Calculated properties

substitutional platinum on an tantalum site in a-Ir45Ta55 (mean of the per-site values) was studied in PBEsol on r2SCAN geometries (remark: the same calculation in r2SCAN missed its lab check; a learned potential made the glass; only 2 sites gave a value; sites were chosen for an easy hop of the host's atom), where its activation energy offset from tantalum self-diffusion by vacancy hopping (migration energy difference minus vacancy binding energy) equals 0.43 eV.
Within a mean-field microkinetic model on optB88-vdW//rev-vdW-DF2 (worse than guessing on published processes), Cu(hfac)2/HCHO thermal ALD of Cu on Cu(111) (doses: 10 Pa for 2 s then 100 Pa for 10 s, with 5 s purges, hfac: hexafluoroacetylacetonate) (remark: this model missed its lab check; the precursor already loosens a ligand as it lands; the model has no sink for the precursor's carbon, so any that stays limits growth; no growth of Cu, with solid C favoured; that may be false, as this functional puts deposition too far uphill) is found to have a net Cu gain per ALD cycle at a substrate temperature of 200 °C of 0.00 atoms/nm², a net Cu gain per ALD cycle at a substrate temperature of 300 °C of 0.00 atoms/nm² and a net Cu gain per ALD cycle at a substrate temperature of 400 °C of 0.00 atoms/nm².
gas-phase CH3OH activation by RhCl(PF3) through oxidative addition to yield RhH(CH3O)Cl(PF3) was studied in PW6B95-D3(BJ)//ωB97X-D3(BJ) (remark: the same calculation in ωB97M-V missed its lab check on transition metals' reaction enthalpies), where its reaction enthalpy ΔH_r (298 K) equals -33.1 kJ/mol.
a Si dangling bond (backed by three O) near the interface of nitrided SiO2 on Si0.75Ge0.25(110) strained to Si (6.1 Å into the amorphous SiO2 from interface 1, total charge 0, reaction: Si• + HF → Si-F + H) was studied in RPBE (remark: one path at one site in one model; the released atom ends up bonded, not free; not checked against measurements), where its ΔE_TS vs. DB⁰ + HF(g) equals 0.92 eV and its energy of the final state with respect to the neutral dangling bond plus free HF equals -1.47 eV.
An O atom (bonded to 1 In, 1 Ga and 2 Zn; 3.79 Å from the defect) at interstitial H (charge -1; as a hydroxyl; nearest metals Ga at 2.5 Å, Zn at 2.5 Å, Zn at 2.6 Å, Ga at 2.7 Å and In at 2.9 Å) in amorphous In-Ga-Zn-O (In:Ga:Zn = 1:3:2) was studied in r2SCAN meta-GGA (remark: not checked against measurements; a learned potential made the glass; metals trap two of the electrons, and in HSE06 such forms are almost never as stable as charge +1; includes a lasting rearrangement of the glass; without the cell's charged background, about 0.2 eV higher per unit of positive charge; with the core hole its sign may differ), where its initial-state oxygen 1s core-electron binding energy minus its mean value in the film without defects equals -0.23 eV and its O 1s binding energy shift in the initial-state approximation, relative to the same atom without the defect equals -0.13 eV.
The band of the bend of OH bonded to two Zn (mixed with the bend of OH bonded to Ga and In; the lower in wavenumber of 2 such; one mode per cell) at the reacting site after the step O-H* + AlMe3 → O-AlMe2* + CH4 on a-InGaZnO4 terminated by OH at an areal density of 6.9 nm⁻² (1.2 nm² supercell) was studied in rev-vdW-DF2 (remark: not checked against measurements; one small patch, and a learned potential made the glass; the product may have lower forms), where its infrared intensity I_⊥ (per cell, field perpendicular to the surface plane) equals 0.0 km/mol.
Within PBEsol on r2SCAN+rVV10 geometries, Zr in place of Ti at the 180° domain wall on (100) in tetragonal BaTiO3 (with a and b clamped to SrTiO3, charge 0, defect at (0.5, 0.5, 0.5) of the non-polar parent's cell, one defect per 65 Å² of wall, wall moving held flat) (remark: not checked against measurements) is found to have a barrier to the wall stepping through the defect in the more favourable direction of 0.203 eV.
Within PBEsol on r2SCAN geometries, Hf diffusing by the vacancy mechanism in cobalt disilicide (CoSi2) (No. 225) (Hf substituting for Co together with an Co vacancy as the initial state, whose lowest-energy solute-vacancy complex places Hf on an Si site) (remark: not checked against measurements; a structure wasn't relaxed in its final electronic state; the host rearranges differently round the pair and the lone vacancy) is found to have an impurity–vacancy binding energy (positive if attractive) of 1.21 eV.
Within DD-PBE0 on HSE06 geometries, Sn on Ga's site next to Zn on Ga's site in beta-Ga2O3 (C2/m) (charge +1, spin 1/2, on the Ga site with 4 O at a mean 1.84 Å and the Ga site with 6 O at a mean 2.00 Å, about Cs symmetry, nucleus: Sn with 6 O at 2.01 to 2.10 Å, part of the defect, 3.73 Å from the atom with the most spin) is found to have a Voronoi atomic spin population ρ of 0.000 electrons.
Within r2SCAN+rVV10//rev-vdW-DF2, the surface reaction WO(C2H5)F3_ads → WOF3_ads + C2H5_ads over W(110) (remark: this method puts whole depositions too far uphill) is found to have a ΔE_r (each adsorbed species calculated separately) of -1.04 eV.
Within HSE06 on r2SCAN geometries, GaP:Si (F-43m, [Si] = 1.5×10²¹ cm⁻³, 6.25% of the Ga sublattice) (non-SOC calculation, ordered array of neutral impurities, host at its undoped r2SCAN lattice constants) (remark: not checked against measurements) is found to have a dopant-induced VB edge shift (host-core reference) of -0.108 eV, a Bloch character retained by the valence band edge of 97 %, an atom-projected weight of Si at the valence band edge E_V of 0.7 %, a dopant-induced CB edge shift (host-core reference) of -0.191 eV, a spectral weight P_Km(k) of the conduction band edge state of 95 % and a fraction of the conduction band edge state on silicon of 5.8 %.
An ordered monolayer of the phosphonic acid C10H6F17O3P (R-PO(OH)2 → RPO3H* + ½ H2, R = 1H,1H,2H,2H-perfluorodecyl) on unmodified iridium (111) was studied in rev-vdW-DF2 (remark: not checked against measurements; a thicker slab probably binds a little more strongly; a small difference, which magnifies errors), where its differential reaction energy per molecule from 2.24 to 2.62 molecules/nm² (negative = favorable) equals -2.0 eV and its differential reaction energy per molecule from 2.62 to 3.14 molecules/nm² (negative = favorable) equals -3.0 eV.
The N self-interstitial in c-boron nitride (spin magnetic moments of 1 and 0 μB in charge states 0 and -1, respectively) was studied in r2SCAN meta-GGA (remark: the carrier changes its orbital on the way; from an extrapolated curve; such barriers missed their lab check, and real ones can be far lower), where its classical hole capture barrier at charge -1 from the configuration coordinate diagram equals 1.76 eV.
An F atom (bonded to Mo; one of 5 alike) of intact adsorbed MoF6 on β-Si3N4(0001) (6.0 OH/nm², 6.0 NH/nm²) (adsorption density 0.67 nm⁻²) was studied in r2SCAN on r2SCAN+rVV10 geometries (remark: the surface is metastable, as it has a lower form; a bond of the surface opens), where its initial-state Bader charge of F (no core hole) equals -0.57 e and its difference between the highest and lowest initial-state F 1s shifts of like atoms equals 0.61 eV.
Within ωB97X-D3(BJ), the encounter complex for gas-phase conversion of Mo(CH3)3F3 and Al(CH3)3 into Mo(CH3)4F2 and Al(CH3)2F by ligand exchange (spin-zero state) is found to have a molar entropy at 298 K and 1 bar referenced to the isolated reactants of -172.6 J/(mol K) and a Hirshfeld charge of the first reactant fragment of 0.31 e.
Within DFT-LDA, HfO2 (polar orthorhombic Pca2₁) doped with Ba on 6.25% of the cation sublattice and charge-balanced by vacancies on 3.12% of O sites ((111)-oriented film at +2% biaxial strain, single Hf30Ba2O62 special quasirandom structure) (remark: not checked against measurements) is found to have a cell length a of 5.218 Å, a unit-cell edge b of 5.018 Å and a cell parameter c of 5.094 Å.
perovskite BaZrO3:C (1 C_Zr per 8 f.u.) (fully relaxed, space group R3m, pseudocubic a ≤ b ≤ c, single-domain response at constant strain, 0 K) was studied in r2SCAN+rVV10 with PBEsol's Born charges and ε∞ (remark: not checked against measurements; the cell is polar, so this may be a frozen ferroelectric's response; its symmetry isn't settled), where its dielectric constant along c between fields of ±1 MV/cm equals 45.4, its field-induced polarisation along c at 1 MV/cm, stiffer sense equals 3.75 μC/cm², its stored energy density at 1 MV/cm along c (stiffer field polarity) equals 1.68 J/cm³, its induced polarization P_ind at E = 1 MV/cm (along c, softer polarity) equals 4.12 μC/cm² and its energy storage density at 1 MV/cm in the softer direction along the c axis equals 1.97 J/cm³.
the reaction Si2Cl6* → 2 SiCl3* on Ni-terminated δ-Ni2Si(100) (axes b < a < c) precovered with 1.9 CH2CHCH2 per nm² (1.05 nm² cell) was studied in optB88-vdW//rev-vdW-DF2 (remark: the same calculation in rev-vdW-DF2 missed its lab check on clean surfaces' barriers; the barrier may be too high, as the path starts above the reactants' lowest state; the layer rearranges into a higher form than its reference, and a lower one may exist; the clean surface's value is doubtful; it binds differently on the clean surface), where its TS energy shift, covered minus clean surface, gas-referenced equals 1.05 eV.
interstitial O near the SiO2/Si(111) interface (9.0 Å into the Si from interface 2, bonded to 2 Si at charge 0, Fermi level at the VBM of Si, against O2 molecules) was studied in r2SCAN meta-GGA (remark: one site in one model; not checked against measurements), where its E_f (q = 0) equals -2.82 eV.
Within HISS, V_O + F near the interface of a-HfO2 on a-Al2O3 (distance from interface 1 into the amorphous HfO2: 1.9 Å) (remark: one site in one model; not checked against measurements) is found to have an energy released on binding a free F atom, with the defect in charge state 0 both before and after of 6.61 eV, an energy released on binding a free F atom, with the defect in charge state -1 both before and after of 6.70 eV and a detachment energy of fluorine as a free atom when the Fermi level lies at the conduction band edge of amorphous HfO2 of 5.40 eV.
A Hf substitutional on Al in wurtzite aluminium nitride (charge -1, spin 1, about Cs symmetry, nucleus: Al with 4 N at 1.87 to 1.91 Å, 5.35 Å from the atom with the most spin, mean of 2 alike) was studied in r2SCAN on HSE06 geometries (remark: the ground state is unsure; the isotropic part lacks core polarization), where its a_iso(²⁷Al) equals 12.4 MHz and its ²⁷Al anisotropic hyperfine constant b (A∥ = a + 2b) equals 0.59 MHz.
the ALD surface step RhCl3* + B* → RhCl2* + BCl* on Rh(111) with 23.8 nm⁻² of preadsorbed B (1.01 nm² surface supercell) was studied in rev-vdW-DF2 (remark: the layer has a lower arrangement that the search missed; the barrier may be too high, as the path starts above the reactants' lowest state; the surface itself rearranges; the layer rearranges into a lower form than its reference), where its rhodium-chlorine distance in the activated complex (bond being broken) equals 2.53 Å, its Cl···B distance in the TS geometry (bond making) equals 2.61 Å, its ν‡ (magnitude of the imaginary frequency, fixed slab) equals 94 1/cm, its total net Bader charge of the adsorbed species in the TS geometry equals -1.57 e and its ZPVE correction to the forward barrier height equals 0.01 eV.
A B–Be defect pair (B_Ga–Be_Ga) in wurtzite gallium mononitride (charge 0, Cs symmetry, local vibrational mode: the 8th highest of 11, in a phonon gap) was studied in r2SCAN meta-GGA (remark: its lab check passed, but had no case like this), where its ω_harm equals 451 1/cm and its ω_harm (defect B: ¹¹B → ¹⁰B) equals 452 1/cm.
Within LAK on r2SCAN geometries, an O atom (bonded to 4 Zn; 2.87 Å from the defect) at interstitial H (charge -1; as H on metal; nearest metals Zn at 1.7 Å, Zn at 1.8 Å, Zn at 2.2 Å, Zn at 2.7 Å and Zn at 2.7 Å) in amorphous InZnO_x (In/Zn = 1/5) (remark: such values missed their lab check; a learned potential made the glass; usually not the lowest form at this charge) is found to have a ¹⁷O quadrupolar coupling constant C_Q of 2.16 MHz.
A Mn substitutional on Ga in luzonite Ga3AlAs4 (ordered compound, μ_i set to the pure elements) was studied in r2SCAN with HSE06 band edges (remark: not checked against measurements), where its formation energy with the Fermi level at midgap equals 0.46 eV and its energetically most favorable charge state, Fermi level halfway between VBM and CBM equals -1 e.
A N–N defect pair (N_O–N_O) in monoclinic hafnium dioxide (most stable geometry for each charge state) was studied in r2SCAN meta-GGA (remark: not checked against measurements), where its (+3/+4) level relative to the valence band maximum equals 0.65 eV, its dε(+4/+3)/dP, referenced to the VBM equals -20 meV/GPa and its ∂(E_CBM − ε(+4/+3))/∂P equals 26 meV/GPa.
Within LDA on r2SCAN+rVV10 geometries, (0001)-oriented wurtzite AlN between shorted (111)-oriented platinum electrodes (8 cation planes thick, fcc Pt strained to fit the film, abrupt single-domain model, with 1 N added for each outermost cation at its top interface, polarized away from the top interface) (remark: the same calculation in HSE06 missed its lab check; an electrode reconstructed) is found to have a conduction-band offset from the electrode Fermi level (P away from the interface) of 3.58 eV, a conduction-band offset from the electrode Fermi level (P toward the interface) of 3.09 eV, a Schottky barrier for holes Φ_Bp (P away from the contact) of 0.73 eV and a Schottky barrier for holes Φ_Bp (P toward the contact) of 1.22 eV.
the second reaction intermediate for Si–N bond cleavage by HF in the silicon nitride cluster model Si(NHSiH3)2(NH2)-NHSiH3 in aqueous solution (3 further explicit waters, etchant at 1 mol/L, associative path; at this point: adduct) was studied in ωB97M-V/SMD//B3LYP-D4, where its bond order (Wiberg) of the Si–N linkage to the departing fragment equals 0.80 and its IAO partial charge of the leaving nitrogen atom equals -1.17 e.
Within r2SCAN meta-GGA, H at an interstitial site in amorphous In-Sn oxide (In:Sn = 1:1 at. ratio) (charge -1, hydroxyl O bonded to Sn at 2.05 and 2.14 Å, next O at 2.44 Å from H) (remark: a learned potential made the glass; this method's wavenumbers just missed their lab check) is found to have a harmonic ν(O-H) of 3313 1/cm, an O–H bond distance of 0.982 Å and a net charge on H by Bader partitioning of 0.53 e.
A C–vacancy defect pair (C_Si–V_Si) in 4H-carborundum (both defect sites at hexagonal (h) Si positions, net magnetization 1 μB in charge state +1 and 0 μB in charge state 0) was studied in HSE06 hybrid DFT (remark: the same atoms are lower as another defect; may be a broken-symmetry spin state; the spin is unsure; such energies were too low in their lab check), where its vertical emission energy for radiative capture of an electron by the defect in charge state +1 equals 1.75 eV and its vertical optical ionization energy, hole to the valence band, initial charge state +1 equals 1.39 eV.
the nitrogen-vacancy–chlorine complex near the interface of SiO2-capped GaN(1-100) (0.5 Å deep in GaN, measured from interface 1) was studied in HISS (remark: one site in one model; a metastable level in HSE06; includes a wider rearrangement of the stack; its depth differs with its charge; the same calculation in HSE06 missed its lab check), where its (+2/+1) charge transition level above the VBM of GaN equals 3.86 eV and its (+1/0) charge transition level above the VBM of GaN equals 1.78 eV.
Within r2SCAN meta-GGA, near-interfacial oxygen vacancy in the GeO2/Ge(001) system (2.7 Å into the amorphous GeO2 from interface 1, site bonded to 2 Ge, E_F at the VBM of Ge, vs. O2 molecules) (remark: one site in one model; not checked against measurements) is found to have an E_f (q = 0) of 3.50 eV.